MgCd₄O₅ (I4/m)
functional: MACE-MPA-0 (machine-learned potential)
wavenumber of the lowest-lying optical phonon at the Brillouin zone centre (negative if imaginary): 81.34 cm⁻¹

Sc2S2Se (R3m)
functional: r2SCAN+D3(BJ)
wavenumber of the lowest-lying optical phonon at the Brillouin zone centre (negative if imaginary): 79.36 cm⁻¹

Ga₃B₅N₇P (P3m1)
functional: SevenNet-0 (machine-learned potential)
wavenumber of the lowest-lying optical phonon at the Brillouin zone centre (negative if imaginary): 54.32 cm⁻¹

In₆N₅As (P31m)
functional: PET-OMAD-S (machine-learned potential)
wavenumber of the lowest-lying optical phonon at the Brillouin zone centre (negative if imaginary): 69.55 cm⁻¹

CBr₂OS (P2₁/c)
functional: r2SCAN+D3(BJ)
wavenumber of the lowest-lying optical phonon at the Brillouin zone centre (negative if imaginary): 29.08 cm⁻¹
mean clamped-ion dielectric constant: 3.384
orientationally averaged refractive index in the long-wavelength limit: 1.840

tetragonal CHN (I4mm), at 2 GPa
functional: PET-OMAD-S+D3(BJ) (machine-learned potential)
wavenumber of the lowest-lying optical phonon at the Brillouin zone centre (negative if imaginary): 259.4 cm⁻¹

BaTeBr (Immm)
functional: PET-OMAD-S (machine-learned potential)
wavenumber of the lowest-lying optical phonon at the Brillouin zone centre (negative if imaginary): -27.77 cm⁻¹

Ag5Al4 (I4/mmm)
functional: PET-MAD-S 1.6 (machine-learned potential)
wavenumber of the lowest-lying optical phonon at the Brillouin zone centre (negative if imaginary): 37.98 cm⁻¹